Calculated properties

formula & space group & theory & mean atomic volume [Å^3/atom] \\
\hline
Lu2YBiO6 & R3 & MACE-MPA-0+D3(BJ) (machine-learned potential) & 14.4 \\
HfMo5 & P4/mmm & optB88-vdW & 16.5 \\